crystal & space group & case & functional & remark & result \\
\hline
B4 ZnO & - & substitutional Os on the Zn site, charge +1, spin 3/2, about Cs symmetry, nucleus: O with 3 Zn at 1.95 to 2.07 Å and 1 Os at 1.96 Å, 1.96 Å from the atom with the most spin, mean of 2 alike & PBEsol on HSE06 geometries & the ground state is unsure & isotropic ¹⁷O hyperfine coupling a -9.73 MHz; axial ¹⁷O hyperfine coupling b (A∥ = a + 2b) 3.95 MHz; net spin on the atom (in its Voronoi cell) 0.209 electrons \\
a-InGaZnO (In:Ga:Zn = 2:3:1) & - & Ga atom (with a share of the trapped electrons; neighbours O at 1.84, 1.96 and 2.15 Å; nearest metal In at 2.84 Å; 1.49 Å from the defect) at an O vacancy (charge 0; the missing O was bonded to 1 In and 2 Ga; nearest metals Ga at 1.5 Å, In at 1.9 Å, Ga at 2.4 Å, Ga at 3.3 Å and Ga at 3.7 Å) & HSE06 on r2SCAN geometries & such values missed their lab check; a learned potential made the glass & quadrupole coupling C_Q of ⁷¹Ga -36.3 MHz; field-gradient asymmetry η 0.84 \\
bare (110) surface of NiAl & - & ordered monolayer of the carboxylic acid C11H5F17O2 (R-COOH → RCOO* + ½ H2, R = 1H,1H,2H,2H-perfluorodecyl) & BEEF-vdW on rev-vdW-DF2 geometries & this kind of calculation missed its lab check & packing density with the lowest energy per molecule (out of 2.47, 2.89 and 3.46) 2.89 molecules/nm² \\
nitrogen on the oxygen site with added hydrogen near the interface of a-HfO$_2$ on a-In$_2$O$_3$ & - & 2.3 Å into the amorphous In2O3 from interface 1 & DFT (r2SCAN) & one site in one model; a metastable level in HSE06; the glass itself may hold the carrier; the passivant doesn't stay bonded at the defect; its depth differs with its charge; the same calculation in HSE06 missed its lab check & transition level above valence band of amorphous In2O3 (+1/0) 0.80 eV \\
hydroxylated α-quartz SiO$_2$(10$\bar{1}$0) with 7.6 vicinal silanols nm⁻² & - & etch step (*O)2SiF2 + H2O(g) → (*O)SiF2(OH) + *OH (H2O breaking the Si-O back bond; once the site has reacted with 1 HF), 1.31 nm² cell & HSE06-D3(BJ)//r2SCAN+rVV10 with a CCSD(T) cluster correction & r2SCAN+rVV10 missed its lab check on barriers; a higher saddle may lie on the way & activation barrier (from the adsorbed state) 1.50 eV; transition-state energy (relative to the separated reactants) 0.83 eV; reverse barrier 1.16 eV \\
surface reaction of adsorbed Zr(C$_2$H$_5$)Cl$_3$ with adsorbed H, giving adsorbed ZrCl$_3$ and C$_2$H$_6$, on the Al-terminated (110) face of D0₂₃-type ZrAl$_3$ & - & - & harmonic transition-state theory on optB88-vdW//rev-vdW-DF2 & the same calculation in rev-vdW-DF2 missed its lab check on barriers; the saddle is only one stage's, and another may be higher; DFT didn't follow the whole path & log10 of the forward rate constant in s⁻¹ (200 °C, per site at unit coverages) 4.8; log10 of the forward rate constant in s⁻¹ (300 °C, per site at unit coverages) 6.3; log10 of the forward rate constant in s⁻¹ (400 °C, per site at unit coverages) 7.4; log10 of the backward rate constant in s⁻¹ (300 °C, per site at unit coverages) 6.6 \\
hexagonal La$_2$O$_3$ & - & complex of substitutional N on the O site and substitutional Al on the La site, charge +2, spin 1/2, on the O site with 4 La at a mean 2.39 Å, about C1 symmetry, nucleus: Al with 3 O at 1.78 Å and 1 N at 1.94 Å, part of the defect, 1.94 Å from the atom with the most spin & hybrid DFT (HSE06) & the isotropic part lacks core polarization & isotropic ²⁷Al hyperfine coupling a -25.4 MHz; axial ²⁷Al hyperfine coupling b (A∥ = a + 2b) 1.46 MHz \\
a-InGaZnO (In:Ga:Zn = 1:3:2) & - & Zn atom (bonded to 4 O; 2.43 Å from the defect) at interstitial H (charge -1; as a hydroxyl; nearest metals Ga at 2.3 Å, Zn at 2.4 Å, Zn at 2.7 Å, In at 2.8 Å and Ga at 2.8 Å) & LAK on r2SCAN geometries & such values missed their lab check; a learned potential made the glass; metals trap two of the electrons, and in HSE06 such forms are almost never as stable as charge +1; includes a lasting rearrangement of the glass & quadrupole coupling C_Q of ⁶⁷Zn 40.5 MHz \\
TiAlN2 & I41/amd & Mg migration by the interstitial mechanism, an ordered alloy & DFT (r2SCAN) & - & Bader charge of Mg (in the lowest state) 1.72 e; magnetic moment of Mg (in the lowest state) 0 μB; relaxation volume (in the lowest state) 22.9 Å³; shortest Mg-N distance (in the lowest state) 2.08 Å \\
a bilayer of SnSSe (S-Sn-Se from the bottom) on SnSSe (Se-Sn-S from the bottom) in AcB CaB stacking & - & sites lettered from the bottom, anions in capitals & r2SCAN+rVV10 & not checked against measurements & calculated band gap 1.2 eV \\
V$_2$AlC & P6$_3$/mmc & Sn diffusing by the vacancy mechanism, on Al's site, paired with a vacancy of Al & optB86b-vdW on r2SCAN geometries & not checked against measurements; activation energies built on it missed their lab check & migration barrier (within the (001) plane) 0.77 eV; top of the highest hop in which the guest moves (above the lowest guest-vacancy pair) 0.59 eV \\
wurtzite AlN & - & complex of substitutional Zr on the Al site and substitutional Hf on the Al site, charge 0, spin 1, about Cs symmetry, nucleus: Al with 4 N at 1.82 to 1.90 Å, 3.22 Å from the atom with the most spin, mean of 2 alike & r2SCAN on HSE06 geometries & the ground state is unsure & quadrupole coupling eQVzz/h of ²⁷Al 2.89 MHz; net spin on the atom (in its Voronoi cell) 0.014 electrons \\
m-ZrO$_2$ & - & substitutional Sc on the Zr site, charge 0, spin 1/2, about C1 symmetry, nucleus: O with 2 Zr at 2.17 to 2.26 Å and 1 Sc at 2.20 Å, with the most spin & hybrid DFT (HSE06) & a lower, rearranged state exists & principal ¹⁷O hyperfine value (smallest in size) 79.6 MHz; principal ¹⁷O hyperfine value (middle in size) 80.2 MHz; principal ¹⁷O hyperfine value (largest in size) -291 MHz; core-polarization part of the isotropic ¹⁷O hyperfine coupling 105 MHz \\
inward diffusion of C at the Si/Ti-terminated Ti5Si3(0001) surface & - & 2.1 C atoms/nm², from its most stable site up to 2.15 Å deep to that 2.15 to 4.3 Å deep & RPBE + harmonic transition-state theory on rescaled rev-vdW-DF2 geometries and vibrations & not checked against measurements & log10 of the rate constant in s⁻¹ (200 °C) -23.7; log10 of the rate constant in s⁻¹ (300 °C) -17.3; log10 of the rate constant in s⁻¹ (400 °C) -12.8 \\
sapphire (Al$_2$O$_3$) & - & complex of a vacancy on the O sublattice and substitutional Zn on the Al site, charge +2, spin 1/2, about C1 symmetry, nucleus: O with 4 Al at 1.87 to 1.96 Å, 3.77 Å from the atom with the most spin & r2SCAN on HSE06 geometries & - & quadrupole coupling eQVzz/h of ¹⁷O 2.33 MHz; net spin on the atom (in its Voronoi cell) 0.028 electrons \\
tin-doped Hf$_{0.5}$Zr$_{0.5}$O$_2$ in the polar Pca2_1 phase, Sn on 6.25% of cation sites & - & (111) film at -2% biaxial strain, one quasi-random Hf15Zr15Sn2O64 cell, lowest unconstrained path found for polarization reversal in 32 formula units & DFT-PBEsol & not checked against measurements & switching barrier 24.9 meV per formula unit \\
MgO & Fm$\bar{3}$m & complex of interstitial H and substitutional Ti on the Mg site, charge -1, C3v symmetry, local vibrational mode: the 2nd highest of 2, 2-fold degenerate & DFT (r2SCAN) & - & share of the mode's kinetic energy (on the defect's H) 0.97 \\
the transition state of the gas-phase abstraction Co(tmeda)Cl2 + OH → Co(CH3N(CH3)CH2CHN(CH3)CH3)Cl2 + H2O & - & triplet path; tmeda: tetramethylethylenediamine & ωB97X-D3(BJ) & spin-contaminated & C-H distance (breaking bond) 1.21 Å; C-H Mayer bond order (breaking bond) 0.64; O-H distance (forming bond) 1.33 Å; O-H Mayer bond order (forming bond) 0.41 \\
monoclinic HfO$_2$ & - & complex of a native O interstitial and interstitial H, net spin 1 μB at charge 0 and 0 μB at charge -1 & HISS + one-dimensional multiphonon theory with HSE06 coupling & one charge is never the lowest (negative U); the host also self-traps holes; from an extrapolated curve; near or past the s-wave limit, so it only shows fast capture; such values missed their lab check badly, and real capture can be far faster & direct multiphonon capture cross-section at 300 K (hole capture at charge -1) 1.4e-14 cm² \\
NbB$_2$ & P6/mmm & H trapped at a vacancy of Nb, H next to 1 B & DFT (r2SCAN) & the real crystal is probably full of vacancies, unlike this ideal one & vibrational energy ħω of H in the fixed host (lowest of three modes) 96 meV; vibrational energy ħω of H in the fixed host (middle of three modes) 118 meV; vibrational energy ħω of H in the fixed host (highest of three modes) 182 meV \\
anatase TiO2 (I41/amd) with Ce on 1.56% of the Ti sites (4.6×10²⁰ cm⁻³) & - & periodic array of neutral dopants, at the undoped r2SCAN lattice, no spin-orbit coupling & LAK on r2SCAN geometries & not checked against measurements & mean energy of the Ce f level in the conduction band (above the valence band edge) 3.22 eV; bottom of the Ce f level in the conduction band (above the valence band edge) 2.90 eV; top of the Ce f level in the conduction band (above the valence band edge) 3.43 eV; filling of the Ce f level in the conduction band 0.0 %; share on Ce of the Ce f level in the conduction band 72 % \\
fully NH-covered TiN(111), with NH on the N sites that continue the bulk lattice & - & F atom (bonded to Ti of the surface; accepting an H bond from N; one of 2 alike) of reacted SF6 (split into F4S (with no bond to the surface) and 2 × F (on Ti)), coverage 1.08 per nm² & PBEsol ΔSCF on r2SCAN+rVV10 geometries & its lab check passed, but had no case like this; an idealized termination; other products may be lower & core-level F 1s binding energy (from the Fermi level, calibrated to one measured line) 684.02 eV \\
cubic Y2O3 & Ia-3 & Ge on Y's site next to Zr on Y's site, in its lowest form at each charge & DD-r2SCAN & not checked against measurements & relaxation volume (charge -1, Fermi level at the valence band top) 1.0 Å³; relaxation volume (charge -1, Fermi level at the conduction band bottom) -3.7 Å³ \\
surface reaction Mo(PF$_3$)$_6$_ads → Mo(PF$_3$)$_5$_ads + PF$_3$_ads on Mo(110) with an I precoverage of 3.4 × 10¹⁴ atoms/cm² & - & 1.75 nm² cell & harmonic transition-state theory on rev-vdW-DF2 & this method missed its lab check on clean surfaces' barriers; a ligand is bound by another atom than usual; the barrier may be too high, as the path starts above the reactants' lowest state; only an estimate, as no saddle converged & log10 of the forward rate constant in s⁻¹ (200 °C) -5.8; log10 of the forward rate constant in s⁻¹ (300 °C) -2.3; log10 of the forward rate constant in s⁻¹ (400 °C) 0.2 \\